Formula	Case	Method	Nearest-neighbour distance from the molecule's Mo to surface W [Å]	Vertical distance of the precursor's Mo above the undisturbed layer's highest heavy atom [Å]	q_Bader of the adsorbed molecule [e]
bare W(110)	MoCl5 adsorbed on a full inhibitor layer of benzenethiol (bound by PhSH → C6H5S* + ½ H2; 2.0 per nm²), less one molecule per cell,, 1.48 nm² cell	r2SCAN+rVV10	2.77	0.0	-1.89